DFT results

When Sr2MgGa2 in C2/m is calculated with r2SCAN, the imaginary part of the interband dielectric function at 0.5 eV is 41, the imaginary part of the interband dielectric function at 0.75 eV is 28, the imaginary part of the interband dielectric function at 1 eV is 26, the imaginary part of the interband dielectric function at 1.25 eV is 22, the imaginary part of the interband dielectric function at 1.5 eV is 20 and the imaginary part of the interband dielectric function at 2 eV is 17.